{"formula": "amorphous SiO2 with an OH coverage of 4.1 nm⁻²", "case": "etch step (*O)SiF3 + HF(g) + H2O(g) → *OH + H2O(g) + SiF4(g) (HF breaking the last Si-O back bond, with H2O as the proton's relay; once the site has reacted with 2 HF), initial first coordination shell of one Si: F at 1.57, 1.57, 1.57 Å and O at 1.59 Å, in-plane cell area 1.45 nm²", "xc": "rev-vdW-DF2//r²SCAN+rVV10", "remark": "r2SCAN+rVV10 missed its lab check on barriers; one patch of a glass that a learned potential made; one site of one small amorphous model; the surface is metastable, as it has a lower form", "Ea from the adsorbed state [eV]": 0.60, "energy of the transition state relative to the isolated reactants [eV]": -0.85, "barrier for the reverse step, starting from an intermediate [eV]": 0.16, "overall barrier including desorption (largest rise from any state to a later one) [eV]": 1.34}